DFT results

Task: estimate the optB86b-vdW result for a 6-layer stack of BN in Ab Bc Ab Ca Ab Bc stacking (stacking sequence read from the bottom up, capital letters denote anions) (remark: not checked against measurements).
Answer: a (constrained to the monolayer lattice constant aML) 2.510 angstrom, ΔV (top vacuum − bottom vacuum) 138.8 mV and out-of-plane 2D polarization (positive upward) 1.229 pC/m

Task: estimate the DD-PBE0 on HSE06 geometries result for C on O's site next to interstitial H in bixbyite In2O3 [Ia-3] (charge 0, spin 1/2, about C1 symmetry, nucleus: In with 5 O at 2.15 to 2.26 Å, 1 C at 2.16 Å and 1 H at 2.41 Å, 2.16 Å from the atom with the most spin) (remark: this charge is never the stable one).
Answer: ¹¹⁵In nuclear quadrupole coupling constant -309 MHz and Voronoi atomic spin population ρ 0.010 electrons

Task: estimate the hybrid DFT (HSE06) result for a hydrogen interstitial defect in cuprite (cuprous oxide) (spin-polarized, total moment 0 μB at charge state +1 and 1 μB at charge state 0, not the lowest-energy structure but a metastable one at charge state 0) (remark: such values missed their lab check).
Answer: energy released on relaxing charge state +1 from the equilibrium geometry of charge state 0 to its own 0.58 eV

Task: estimate the HSE06 on r2SCAN+rVV10 geometries result for tetragonal (P42/nmc) Hf₀.₅Zr₀.₅O₂:Ba with Ba at a cation-site fraction of 3.12% and compensating V_O at an O-site fraction of 1.56% (on a (001) polar-phase template at +3% epitaxial strain, in its own energetically favored orientation, one Zr₁₆Hf₁₅BaO₆₃ quasirandom configuration) (remark: not checked against measurements; the tetragonal cell is distorted, and is tetragonal only on average).
Answer: shift of the highest occupied level from its position in the polar Pca2_1 film, using anion alignment -0.16 eV and conduction band edge relative to that of the polar Pca21 film, with levels aligned at the anions 0.43 eV

Task: estimate the transition-state theory on HSE06-D3(BJ)//r2SCAN+rVV10 result for the reaction N2H4(g) → NH2* + NH2* (dissociative adsorption; NH2 goes to the Al adatom and NH2 to the N rest atom) at an adatom and the nearest rest atom (bare Al and bare N) on clean AlN(0001̄)-(2×2) surface with Al adatoms (cell cross-section 1.00 nm² parallel to the surface) (remark: r2SCAN+rVV10 missed its lab check on barriers).
Answer: log10 r (r in s⁻¹ per free site), from the gas phase at 1 Torr and 1100 °C 4.2, log10 r (r in s⁻¹ per free site), from the gas phase at 1 Torr and 1350 °C 3.9, log10 r (r in s⁻¹ per free site), from the gas phase at 1 Torr and 1600 °C 3.8, log10 k (s⁻¹) for barrier crossing from the adsorbed state, 1100 °C 7.0, log10 k (s⁻¹) for barrier crossing from the adsorbed state, 1350 °C 7.8 and log10 k (s⁻¹) for barrier crossing from the adsorbed state, 1600 °C 8.5

Task: estimate the r2SCAN+rVV10 result for Ag at the coincidence interface of Cu(111) with two sheets of 2H-MoS2 (Γ = 1/1.04 atoms/nm², 19:12 interface supercell, twisted by 6.6°, MoS₂ lattice strained -0.2% and -0.2%) (remark: not checked against measurements; an idealized interface, with no sites tried inside the MoS2).
Answer: energy change on moving the solute from a substitutional site in bulk Cu to the most stable segregation site -0.24 eV

Q: What does DFT (LDA) give for Sn-doped Pbcn HfO₂ (6.25 cat.% Sn) (on a (001) polar-phase template at 0% epitaxial strain, in its own energetically favored orientation, one Hf₃₀Sn₂O₆₄ quasirandom configuration) (remark: not checked against measurements)?
A: The ΔE relative to the polar Pca2_1 film is 113.6 meV per formula unit.

Task: estimate the rev-vdW-DF2 result for the reaction Al(CH3CH(CH2)CH3)F* → AlF* + CH3CH(CH2)CH3* on Al/Ru-terminated RuAl(110) (remark: this method puts whole depositions too far uphill).
Answer: ΔE_rxn (species adsorbed separately) -0.41 eV